Q: What does r2SCAN give for a neutral Mg-on-Pt antisite (site 2 of 4) in MgPt9Al2 in P4/mmm (48-atom cell)?
A: The density of states within about 0.4 eV of the Fermi level is 0.570 states/eV per atom.

Q: What does rev-vdW-DF2 give for Mg4NiCu2 in No. 166?
A: The density of states within about 0.4 eV of the Fermi level is 0.382 states/eV per atom.

Q: What does PBEsol give for Hf2Zr2Ir2CoNi in No. 115?
A: The density of states within about 0.4 eV of the Fermi level is 0.911 states/eV per atom, the spin polarisation near the Fermi level is -6.82 %, the largest spin moment on one atom is 0.862 μB and the energy of mixing from HfZrIrCo and HfZrIrNi in the F-43m structure is 2.181 meV/atom.

Task: estimate the PBEsol result for a (010)-oriented Y3Au2Ge4 surface in No. 12 (4.4 Å film).
Answer: density of states within about 0.2 eV of the Fermi level 0.474 states/eV per atom

Q: What does r2SCAN give for MoRuGe4 in P21/m?
A: The formation energy is -0.08 eV per atom.

Task: estimate the HSE06 result for a thin (100)-oriented layer of Cs3Rb2I5 (about 8 Å thick ({211} on the underlying cubic axes)).
Answer: calculated band gap 3.59 eV

Task: estimate the r2SCAN result for zirconium substituting for calcium (ZrCa) in Ca2AgCu3Sn4 in No. 21 (1 in 6) (remark: doubtful).
Answer: substitution energy 1.47 eV

Task: estimate the vdW-DF-cx result for platinum substituting for copper (PtCu) (site 2 of 2) in Cu3SbSe4 in No. 121 (1 in 12).
Answer: density of states within about 0.4 eV of the Fermi level 0.440 states/eV per atom

Q: What does PBEsol give for gallium substituting for tin (GaSn) (site 3 of 3) in ScFe6Sn6 in No. 191 (1 in 18)?
A: The substitution energy is 0.05 eV.

Task: estimate the PBEsol result for a neutral La vacancy (12-fold site) in La2Ag2Sn3 in P21/m (28-atom cell).
Answer: density of states within about 0.4 eV of the Fermi level 0.388 states/eV per atom

Q: What does HISS give for a (11-20)-oriented TlMnSbI6 surface in No. 149 (11.3 Å film)?
A: The electron affinity is 3.87 eV.

Task: estimate the r2SCAN result for a neutral vacant zinc site (VZn) (site 4 of 6) in Zn8SeTe7 in No. 8 (32-atom cell, from the pure elements) (remark: doubtful).
Answer: formation energy 2.53 eV

Task: estimate the r2SCAN result for a neutral vacant scandium site (VSc) in cubic Laves phase ScIr2 (24-atom cell, Ir-rich).
Answer: formation energy 1.47 eV

Q: What does WC give for a (0001)-oriented Ag3Sn surface in No. 194 (4.7 Å film)?
A: The surface energy is 0.91 J/m².

Q: What does r2SCAN give for the (001) surface of Y2Te3 in Fddd (12.9 Å film)?
A: The surface energy is 0.40 J/m².

Q: What does PET-OMAD-S (machine-learned potential) give for Y5AuTe4 in No. 87?
A: The shear modulus (Hill average) is 27.92 GPa, the Young's modulus (Hill average) is 72.66 GPa, the elastic constant C11 is 125.7 GPa, the elastic constant C12 is 34.23 GPa, the elastic constant C13 is 17.34 GPa and the elastic constant C33 is 160.5 GPa.